Computed values

When stannite Cu2HgSnSe4 is calculated with r2SCAN + spin-orbit coupling (remark: The undoped crystal's own electrons and holes change the coefficient by 10 μV/K or more up to 10¹⁹ per cm³ at 300 K, up to 10²⁰ at 600 K and up to 10²⁰ at 900 K, and the second set's often at heavier doping and lower temperature too. Those values, of which some even have their sign reversed, hang on the gap, and on giving electrons and holes the same relaxation time. r2SCAN can close a real gap), the σaa/τ at zero doping and T = 300 K is 0.81 ×10¹⁸ per Ω m s, the σaa/τ at zero doping and T = 600 K is 2.6 ×10¹⁸ per Ω m s, the σaa/τ at zero doping and T = 900 K is 5.9 ×10¹⁸ per Ω m s, the c-axis electrical conductivity per relaxation time σ/τ of the undoped material at 300 K is 0.94 ×10¹⁸ per Ω m s, the c-axis electrical conductivity per relaxation time σ/τ of the undoped material at 600 K is 2.8 ×10¹⁸ per Ω m s and the c-axis electrical conductivity per relaxation time σ/τ of the undoped material at 900 K is 5.8 ×10¹⁸ per Ω m s. We ran HSE06 + spin-orbit coupling on mixed-valence perovskite CsAuCl3 and found that its intrinsic σ/τ at 600 K is 0.0023 ×10¹⁸ per Ω m s and its intrinsic σ/τ at 900 K is 0.075 ×10¹⁸ per Ω m s. When Cu2AuSbS4 (space group I-42m) is calculated with r2SCAN + spin-orbit coupling (remark: The undoped crystal's own electrons and holes change the coefficient by 10 μV/K or more up to 10²⁰ per cm³ at 300 K, up to 10²⁰ at 600 K and up to 10²¹ at 900 K, and the second set's often at heavier doping and lower temperature too. Those values hang on the overlap, and on giving electrons and holes the same relaxation time. r2SCAN can close a real gap. HSE06 gives these bands a gap of 0.34 eV), the intrinsic σ/τ at 300 K is 4.0 ×10¹⁸ per Ω m s, the intrinsic σ/τ at 600 K is 8.2 ×10¹⁸ per Ω m s and the intrinsic σ/τ at 900 K is 14 ×10¹⁸ per Ω m s. When tetragonal TbCoSi3 (space group I4mm, #107) is calculated with r2SCAN + spin-orbit coupling (remark: The undoped crystal's own electrons and holes change the coefficient by 10 μV/K or more up to 10²¹ per cm³ at 300 K, up to 10²¹ at 600 K and up to 10²¹ at 900 K, and the second set's often at heavier doping and lower temperature too. Those values, of which some even have their sign reversed, hang on the overlap, and on giving electrons and holes the same relaxation time), the σaa/τ at zero doping and T = 300 K is 380 ×10¹⁸ per Ω m s, the σaa/τ at zero doping and T = 600 K is 380 ×10¹⁸ per Ω m s, the σaa/τ at zero doping and T = 900 K is 390 ×10¹⁸ per Ω m s, the c-axis electrical conductivity per relaxation time σ/τ of the undoped material at 300 K is 250 ×10¹⁸ per Ω m s, the c-axis electrical conductivity per relaxation time σ/τ of the undoped material at 600 K is 250 ×10¹⁸ per Ω m s and the c-axis electrical conductivity per relaxation time σ/τ of the undoped material at 900 K is 250 ×10¹⁸ per Ω m s. We ran r2SCAN + spin-orbit coupling on Sr2SnSe3 (space group Immm) and found that its σaa/τ at zero doping and T = 900 K is 0.00025 ×10¹⁸ per Ω m s, its b-axis electrical conductivity per relaxation time σ/τ of the undoped material at 900 K is 0.0099 ×10¹⁸ per Ω m s and its c-axis electrical conductivity per relaxation time σ/τ of the undoped material at 900 K is 8e-05 ×10¹⁸ per Ω m s. When orthorhombic Ba2Si (space group Pnma, #62) is calculated with r2SCAN + spin-orbit coupling (remark: The undoped crystal's own electrons and holes change the coefficient by 10 μV/K or more up to 10¹⁸ per cm³ at 300 K, up to 10¹⁹ at 600 K and up to 10²⁰ at 900 K, and the second set's often at heavier doping and lower temperature too. Those values, of which some even have their sign reversed, hang on the gap, and on giving electrons and holes the same relaxation time. r2SCAN usually makes a gap too narrow. HSE06 gives these bands a gap of 0.32 eV), the intrinsic σ/τ at 300 K is 0.054 ×10¹⁸ per Ω m s, the intrinsic σ/τ at 600 K is 0.62 ×10¹⁸ per Ω m s and the intrinsic σ/τ at 900 K is 1.9 ×10¹⁸ per Ω m s. When BiScO4 (space group Cmmm) is calculated with HSE06 + spin-orbit coupling, the intrinsic σ/τ at 900 K is 7.9e-05 ×10¹⁸ per Ω m s. We ran HSE06 + spin-orbit coupling on SrYAgTe2Se (space group Cmcm) and found that its σaa/τ at zero doping and T = 900 K is 0.0015 ×10¹⁸ per Ω m s, its b-axis electrical conductivity per relaxation time σ/τ of the undoped material at 900 K is 0.00089 ×10¹⁸ per Ω m s and its c-axis electrical conductivity per relaxation time σ/τ of the undoped material at 900 K is 0.00041 ×10¹⁸ per Ω m s.